Task: estimate the B3LYP-D4/C-PCM with 12 explicit outer waters result for [VO(C2O4)(OH)(H2O)2](aq) (octahedral, singlet, ligand bound by 2 carboxyl O; ligand, in any protonation state: oxalate).
Answer: mean length of the V–O bonds to the ligand's carboxyl donors 1.975 Å, V–oxo bond length (avg.) 1.580 Å, average V–OH bond length 1.759 Å, average vanadium–water bond length 2.144 Å, no. of H-bonds donated to outer H₂O 5 and number of H-bonds accepted from outer-shell waters 4